Calculated properties

compound & space group & method & N(E) within ~0.2 eV of E$_F$ [states/eV per atom] \\
\hline
tetragonal ScZrBi & #129 & r²SCAN+SOC & 0.863 \\